Q: What does PET-OMAD-S (machine-learned potential) give for SnSi4CGe4 (R3m) (pressurized to 3 GPa)?
A: The volume per atom is 19.4 Å^3/atom.

Q: What does GGA-PBE give for WMoN2 (Pmm2) (+3% biaxial strain in the (010) plane)?
A: The longest N–neighbour distance in the first coordination sphere is 2.267 Å and the out-of-plane strain ε_⊥ for the (010) orientation is -1.894 %.

Task: estimate the GGA-PBE result for HfWTe8 (P422).
Answer: unit-cell parameter a 6.605 Å, cell length c 7.012 Å, density 7.507 g cm⁻³ and mean NN distance 2.870 Å

Q: What does HSE03 give for AgFeO2 (Cmcm)?
A: The magnetization M is 0.00 μB per atom.

Q: What does GGA-PBE give for LuAl3O6 (R3)?
A: The formation enthalpy is -3.12 eV/atom.

Task: estimate the MACE-MPA-0 (machine-learned potential) result for La8N4S3Se3 (Pm) (remark: without LO-TO splitting).
Answer: highest Γ-point phonon frequency 477 cm^-1

Task: estimate the EAM (force field) result for Fe2CoAl (P4/mmm) (+3% [110]/[001] shear strain) (remark: doubtful: it relaxed to a cell whose proportions differ from the given one's by over 8%).
Answer: strain energy 3.182 meV/atom and shear stress 2.727 GPa

Q: What does LAK give for InB2Sb3 (P-6m2)?
A: The density of electronic states g(E) within roughly 0.4 eV on either side of the Fermi level is 0.312 states/eV per atom.

Q: What does GW (G₀W₀@PBE) give for Si3Ge (P-4m2)?
A: The computed minimum vertical band gap is 1.180 eV.

Q: What does GGA-PBE give for zinc-blende niobium(III) nitride (remark: doubtful: it includes the strain energy of another functional's geometry)?
A: The E − E_WZ is 40.34 meV/atom.

Q: What does GGA-PBE give for LiBr (F-43m) (remark: doubtful: it includes the strain energy of another functional's geometry)?
A: The ΔE relative to the B1 phase is -26.48 meV/atom.

Task: estimate the TASK result for MnZnOS (P3m1) (-2.25% strain applied along the [0001] axis).
Answer: maximum local spin moment 4.528 μ_B

Q: What does PBE+U give for HfZr2TiO8 (Pm) (+1.2% strain applied along the [100] axis)?
A: The direction-averaged hole mass m_h (harmonic mean) is 2.774 mₑ.

Task: estimate the GGA-PBE result for Si7C3 (R3m) (under biaxial strain of +0.75% in the (0001) plane).
Answer: density of electronic states g(E) within roughly 0.2 eV on either side of the Fermi level 0.197 states/eV per atom and ⟨σ_∥⟩ (tension positive) 1.428 GPa

Task: estimate the DFT-LDA result for YAl5N6 (P-3m1) (pressurized to 8 GPa) (remark: doubtful: the gap is so narrow that the bands may be crossed or inverted).
Answer: computed electronic band gap 0.06 eV

Task: estimate the HSE03 result for a sheet of Sn2Ge2S4TeSe3 (+1.6% biaxial strain in its plane) (remark: doubtful: the step to a band edge, which was taken from another method's bands, may not hold here).
Answer: computed electronic band gap 0.00 eV

Experimentally, CdO (Fm-3m) has a smallest direct gap of 2.29 eV (polycrystal, optical, degenerate n-type, annealed at 1000 C, Burstein-shifted, photocurrent spectroscopy).
Task: estimate the SCAN result for CdO (Fm-3m) (at 8 GPa) (remark: doubtful: the gap is so narrow that the bands may be crossed or inverted).
Answer: computed minimum vertical band gap 1.736 eV

Task: estimate the MACE-MPA-0 (machine-learned potential) result for In2Ga2AlN5 (Imm2).
Answer: polycrystalline shear modulus in the Voigt-Reuss-Hill approximation 73.69 GPa and E_VRH 188.6 GPa

Task: estimate the r²SCAN result for TiWN2 (P-6m2) (at 4 GPa).
Answer: mean magnitude of the group velocity on the Fermi surface 2.299 10⁵ m/s

Q: What does PBE0@PBE give for Pb2ZrSnO6 (Amm2) (under biaxial strain of -1% in the (100) plane)?
A: The computed electronic band gap is 4.47 eV.

Task: estimate the GGA-PBE result for α-BaSnP2O8 (+2.4% strain applied along the [001] axis).
Answer: strain energy 2.744 meV/atom and uniaxial stress (tension positive) 2.393 GPa

In the lab, K3GaF6 (Fm-3m) shows a = 8.528 Å (cubic cryolite type, Rietveld refinement).
Q: What does GGA-PBEsol give for tripotassium hexafluorogallate (Fm-3m)?
A: The unit-cell parameter a is 8.737 Å, the density is 2.998 g cm⁻³ and the mean NN distance is 2.209 Å.

Task: estimate the r²SCAN result for ReIrCu2N6 (R-3) (pressurized to 16 GPa).
Answer: density of electronic states g(E) within roughly 0.2 eV on either side of the Fermi level 0.530 states/eV per atom

Experimentally, Fe0.5Co0.5 (alloy) has an ordered moment of 2.9 μB (for Fe, neutron diffraction).
Q: What does GGA-PBE give for CoFe (R-3m)?
A: The density of electronic states g(E) within roughly 0.2 eV on either side of the Fermi level is 1.296 states/eV per atom, the mean magnitude of the group velocity on the Fermi surface is 2.718 10⁵ m/s, the near-E_F spin polarization is -21.15 % and the maximum local spin moment is 2.284 μ_B.